First-principles data

| Formula | Symmetry | Case | Functional | Mean distance to the closest neighbouring atom [Å] | Film thickness measured between the outermost atomic centers [Å] | Minimum interatomic distance [Å] |
|---|---|---|---|---|---|---|
| monoclinic Sn3Au3Ca | P2_1/m, no. 11 | (1 1 0) surface, t_film = 8.0 Å | DFT-r2SCAN | 2.788 | 7.711 | 2.720 |